Crystal	System	Theory	Remark	Result
reaction of W(CH3)5(NH2) with NH3 to form W(CH3)4(NH2)2 and CH4 in the gas phase	-	PW6B95-D3(BJ)//ωB97X-D3(BJ)	the same calculation in ωB97M-V missed its lab check on activation energies	enthalpy of activation at 298 K (singlet pathway, from separated reactants) 54.6 kJ/mol
gas-phase ligand exchange Mo((CH3)3CN)2Cl2 + Si2H6 → MoH((CH3)3CN)2Cl + SiH3SiH2Cl	-	ωB97M-V//ωB97X-D3(BJ)	not checked against measurements	enthalpy of activation at 298 K (singlet pathway, from separated reactants) 78.2 kJ/mol
homogeneous gas reaction in which Si(CH3)(OCH3)3 and Al(CH3)3 swap ligands to yield Si(CH3)2(OCH3)2 and Al(CH3O)(CH3)2	-	ωB97M-V//ωB97X-D3(BJ)	not checked against measurements	enthalpy of activation at 298 K (singlet pathway, from separated reactants) 24.7 kJ/mol
the gas-phase oxidative addition Ir(hfac)(CO)2 + SiH2Cl2 → IrH(SiHCl2)(hfac)(CO)2	hfac: hexafluoroacetylacetonate	r²SCAN-D4//ωB97X-D3(BJ)	the same calculation in ωB97M-V missed its lab check on activation energies	enthalpy of activation at 298 K (singlet pathway, from separated reactants) 42.8 kJ/mol
homogeneous gas reaction in which SiBr4 and BCl3 swap ligands to yield SiBr3Cl and BBrCl2	-	ωB97M-V//ωB97X-D3(BJ)	not checked against measurements	enthalpy of activation at 298 K (singlet pathway, from separated reactants) 139.1 kJ/mol
gas-phase addition MoO2(acac)2 + NH3 → Mo(NH2O)(acac)2(OH)	acac: acetylacetonate	r²SCAN-D4//ωB97X-D3(BJ)	not checked against measurements	activation enthalpy at 298 K relative to the separated reactants on the triplet surface 277.4 kJ/mol
the gas-phase oxidative addition IrCl(CO)2 + CH3CH2I → Ir(C2H5)ClI(CO)2	-	CCSD(T)//ωB97X-D3(BJ)	the same calculation in ωB97M-V missed its lab check on activation energies; backside and radical paths weren't searched; its basis overbinds saddles with such heavy atoms, so the barrier is probably too low	enthalpy of activation at 298 K (singlet pathway, from separated reactants) 0.2 kJ/mol
gas-phase oxidative-addition reaction [Ir(acac)(CO)2] + H2S → [IrH(acac)(SH)(CO)2]	acac: acetylacetonate	r²SCAN-D4//ωB97X-D3(BJ)	the same calculation in ωB97M-V missed its lab check on activation energies	enthalpy of activation at 298 K (singlet pathway, from separated reactants) 63.9 kJ/mol
vapor-phase reaction of the acetylacetonate complex Cu(acac) with CH3OH yielding CuH(CH3O)(acac)	acac: acetylacetonate	PBE0-D3(BJ)//ωB97X-D3(BJ)	the same calculation in ωB97M-V missed its lab check on activation energies; the saddle lies below the product	enthalpy of activation at 298 K (singlet pathway, from separated reactants) 93.2 kJ/mol
reaction of RuH2(PF3)4 with HCl to form RuHCl(PF3)4 and H2 in the gas phase	-	r²SCAN-D4//ωB97X-D3(BJ) (ωB97X-V for some structures)	the same calculation in ωB97M-V missed its lab check on activation energies	enthalpy of activation at 298 K (singlet pathway, from separated reactants) 152.4 kJ/mol
gas-phase ligand exchange SiH3N(CH3)2 + SiH(CH3)3 → SiH4 + Si(CH3)3(N(CH3)2)	-	r²SCAN-D4//ωB97X-D3(BJ)	not checked against measurements	enthalpy of activation at 298 K (singlet pathway, from separated reactants) 106.4 kJ/mol
gas-phase silylation reaction Ta(CH3O)5 + Si2H6 → Ta(CH3O)4(SiH3) + SiH3OCH3	-	r²SCAN-D4//ωB97X-D3(BJ)	not checked against measurements	enthalpy of activation at 298 K (singlet pathway, from separated reactants) 75.4 kJ/mol
reaction of Ta(CH3O)Br4 with CH3OH to form Ta(CH3O)2Br3 and HBr in the gas phase	-	ωB97M-V//ωB97X-D3(BJ)	this method missed its lab check on activation energies	enthalpy of activation at 298 K (singlet pathway, from separated reactants) -14.5 kJ/mol
gas-phase reaction RuCl3 + H2 → RuHCl2 + HCl	-	CCSD(T)//PBE0-D3(BJ)	not checked against measurements; the program warned about an electronic state; oxidative addition wasn't searched	single-step enthalpy barrier at 298 K from separated reactants 46.9 kJ/mol
protonolysis reaction PtF6 + HN(CH3)2 → Pt(N(CH3)2)F5 + HF in the gas phase	-	ωB97M-V//ωB97X-D3(BJ)	this method missed its lab check on activation energies; strong spin-orbit coupling is left out	activation enthalpy at 298 K relative to the separated reactants on the triplet surface -136.9 kJ/mol
the gas-phase ligand exchange RuOF4 + SiH(CH3)3 → RuH(O)F3 + SiF(CH3)3	-	PW6B95-D3(BJ)//ωB97X-D3(BJ)	not checked against measurements; a lower saddle may exist	enthalpy of activation at 298 K (singlet pathway, from separated reactants) 11.4 kJ/mol
homogeneous gas reaction in which PtCl2(CO)2 and SiF4 swap ligands to yield PtClF(CO)2 and SiClF3	-	PBE0-D3(BJ)//ωB97X-D3(BJ)	not checked against measurements	enthalpy of activation at 298 K (singlet pathway, from separated reactants) 132.6 kJ/mol
the gas-phase oxidative addition Ru(cod)(CO)2 + SiH2Cl2 → Ru(SiH2Cl)(cod)Cl(CO)2	cod: 1,5-cyclooctadiene	ωB97M-V//ωB97X-D3(BJ)	this method missed its lab check on activation energies	enthalpy of activation at 298 K (singlet pathway, from separated reactants) -21.9 kJ/mol
reaction of WO2(OH)Cl with H2O to form WO2(OH)2 and HCl in the gas phase	-	CCSD(T)//ωB97X-D3(BJ)	the same calculation in ωB97M-V missed its lab check on activation energies; its basis overbinds saddles with such heavy atoms, so the barrier is probably too low	enthalpy of activation at 298 K (singlet pathway, from separated reactants) 37.7 kJ/mol
the gas-phase ligand exchange WO2Cl2 + SiF4 → WO2ClF + SiClF3	-	r²SCAN-D4//ωB97X-D3(BJ)	not checked against measurements	enthalpy of activation at 298 K (singlet pathway, from separated reactants) 97.3 kJ/mol
gas-phase abstraction reaction of Cl atoms with Pt(CH3)2(CO)2 to give Pt(CH2)(CH3)(CO)2 and HCl	-	ωB97M-V//ωB97X-D3(BJ)	this method missed its lab check on activation energies; the saddle lies below the separated products	Δ‡H at 298 K (doublet PES, referenced to separated reactants) -29.4 kJ/mol
gas-phase reaction Rh(C2H4)(acac) + CH4 → RhH(C2H4)(acac)(CH3)	acac: acetylacetonate	PBE0-D3(BJ)//ωB97X-D3(BJ)	the same calculation in ωB97M-V missed its lab check on activation energies; the saddle lies below the product	enthalpy of activation at 298 K (singlet pathway, from separated reactants) -15.7 kJ/mol
Nb(CH3O)5 + NH2 → Nb(CH3O)4(HCHO) + NH3 (abstraction, gas phase)	-	ωB97M-V//ωB97X-D3(BJ)	this method missed its lab check on activation energies	Δ‡H at 298 K (doublet PES, referenced to separated reactants) -20.9 kJ/mol
gas-phase insertion reaction of GeH2 with SiH2Cl2 giving GeH3SiHCl2	-	CCSD(T)//ωB97X-D3(BJ)	the same calculation in ωB97M-V missed its lab check on activation energies; a lower saddle may exist; its basis overbinds saddles with such heavy atoms, so the barrier is probably too low	enthalpy of activation at 298 K (singlet pathway, from separated reactants) -17.5 kJ/mol